DFT results

At the PBEsol level, the (112̄0) ZnGeN₂ surface in R3m, rhombohedral (9.5-Å-thick slab) shows a mean nearest-neighbour distance of 1.847 Å, a separation of the film's two opposite outermost atomic planes of 8.574 Å and a closest atom–atom distance of 1.744 Å. According to PBEsol, the (0 0 1) SnZnO₃ surface in C2/m, monoclinic (15.1-Å-thick slab) has a mean nearest-neighbour distance of 1.968 Å, a separation of the film's two opposite outermost atomic planes of 14.34 Å and a closest atom–atom distance of 1.872 Å. According to LDA, the (101̄0) MgS surface in P6₃mc, hexagonal (6.9-Å-thick slab) has a mean nearest-neighbour distance of 2.354 Å, a separation of the film's two opposite outermost atomic planes of 6.676 Å and a closest atom–atom distance of 2.313 Å. At the PBE+D3(BJ) level, a sheet of Janus PtSSe in P3m1 (1 layer) shows a mean nearest-neighbour distance of 2.444 Å, a thickness d from the bottommost to the topmost atom of 2.572 Å and a lattice constant a of 3.622 Å. At the PBE level, a (11-20) film of PdAu (about 7 Å thick ({110} on the underlying cubic axes), with Ni for the outermost Pd) shows a mean nearest-neighbour distance of 2.657 Å, a thickness d from the bottommost to the topmost atom of 5.755 Å and a nearest-neighbour distance from a substitution site to the rest of the slab of 2.502 Å. According to PBEsol, the (0 1 0) PdHfSi surface in Pnma, orthorhombic (7.7-Å-thick slab) has a mean nearest-neighbour distance of 2.522 Å, a separation of the film's two opposite outermost atomic planes of 6.045 Å and a closest atom–atom distance of 2.390 Å. According to PBEsol, the (101) surface of Na2Au in I4/mcm (11.0 Å film) has a mean nearest-neighbour distance of 2.891 Å, a separation of the film's two opposite outermost atomic planes of 9.792 Å and a closest atom–atom distance of 2.737 Å. According to PBE, the (0 1 0) Ga₈LaNa surface in C2/m, monoclinic (8.9-Å-thick slab) has a mean nearest-neighbour distance of 2.759 Å, a separation of the film's two opposite outermost atomic planes of 7.061 Å and a closest atom–atom distance of 2.590 Å. According to PBE, the (1 0 0) RhLaGe₃ surface in I4mm, tetragonal (8.9-Å-thick slab) has a mean nearest-neighbour distance of 2.599 Å, a separation of the film's two opposite outermost atomic planes of 6.947 Å and a closest atom–atom distance of 2.383 Å. According to PBE, the (1 1 1) W surface (21.1-Å-thick slab) has a mean nearest-neighbour distance of 2.682 Å, a separation of the film's two opposite outermost atomic planes of 19.66 Å and a closest atom–atom distance of 2.497 Å. At the PBE level, the (112̄0) Mg₅S₃Se₂ surface in R3m, rhombohedral (6.2-Å-thick slab) shows a mean nearest-neighbour distance of 2.432 Å, a separation of the film's two opposite outermost atomic planes of 4.532 Å and a closest atom–atom distance of 2.373 Å. At the PBE level, the (001) surface of Sc2Pt in Pnma (8.3 Å film) shows a mean nearest-neighbour distance of 2.640 Å, a separation of the film's two opposite outermost atomic planes of 6.836 Å and a closest atom–atom distance of 2.573 Å. At the PBEsol level, the (0 0 1) WTa₂Si₆ surface in C222, orthorhombic (6.5-Å-thick slab) shows a mean nearest-neighbour distance of 2.562 Å, a separation of the film's two opposite outermost atomic planes of 4.479 Å and a closest atom–atom distance of 2.523 Å. At the PBEsol level, the (112̄0) YLaO₃ surface in P3m1, trigonal (7.6-Å-thick slab) shows a mean nearest-neighbour distance of 2.209 Å, a separation of the film's two opposite outermost atomic planes of 5.931 Å and a closest atom–atom distance of 2.133 Å. At the PBEsol level, the (112̄0) GaInAsSb surface in P3m1, trigonal (8.6-Å-thick slab) shows a mean nearest-neighbour distance of 2.533 Å, a separation of the film's two opposite outermost atomic planes of 7.036 Å and a closest atom–atom distance of 2.407 Å. At the rev-vdW-DF2 level, a two-dimensional crystal of r-BN in R3m, rhombohedral (layer number N = 1) shows a mean nearest-neighbour distance of 1.450 Å, a thickness d from the bottommost to the topmost atom of 0.000 Å and a lattice constant a of 2.511 Å. At the LDA level, the (100) surface of InGa2Sb3 in I-4m2 (6.6 Å film) shows a mean nearest-neighbour distance of 2.665 Å, a separation of the film's two opposite outermost atomic planes of 5.037 Å and a closest atom–atom distance of 2.627 Å. At the PBEsol level, the (0 0 1) AlPO₄ surface in P2₁, monoclinic (13.4-Å-thick slab) shows a mean nearest-neighbour distance of 1.571 Å, a separation of the film's two opposite outermost atomic planes of 10.06 Å and a closest atom–atom distance of 1.495 Å. At the PBEsol level, the (0001) α-quartz SiO₂ surface (9.1-Å-thick slab) shows a mean nearest-neighbour distance of 1.595 Å, a separation of the film's two opposite outermost atomic planes of 8.162 Å and a closest atom–atom distance of 1.525 Å. At the PBE level, the (0 1 0) CoFe₃ surface in Cmmm, orthorhombic (6.0-Å-thick slab) shows a mean nearest-neighbour distance of 2.440 Å, a separation of the film's two opposite outermost atomic planes of 4.073 Å and a closest atom–atom distance of 2.393 Å. According to PBEsol, a film with its surfaces parallel to the (100) planes of AlGaO₃ (thickness t ≈ 12 Å (ordered-cell indices), In substitution at the outermost Al sites) has a mean nearest-neighbour distance of 1.866 Å, a thickness d from the bottommost to the topmost atom of 10.47 Å and a nearest-neighbour distance from a substitution site to the rest of the slab of 2.077 Å. According to PBE, the (101̄0) TaSiC₂ surface in P6₃mc, hexagonal (13.9-Å-thick slab) has a mean nearest-neighbour distance of 1.938 Å, a separation of the film's two opposite outermost atomic planes of 13.25 Å and a closest atom–atom distance of 1.814 Å. According to PBEsol, the (1 1 0) GaLiAu surface in F4̄3m, cubic (19.1-Å-thick slab) has a mean nearest-neighbour distance of 2.563 Å, a separation of the film's two opposite outermost atomic planes of 17.54 Å and a closest atom–atom distance of 2.480 Å. According to r²SCAN, the (110) surface of SrB6 in Pm-3m (11.9 Å film) has a mean nearest-neighbour distance of 1.875 Å, a separation of the film's two opposite outermost atomic planes of 10.58 Å and a closest atom–atom distance of 1.609 Å.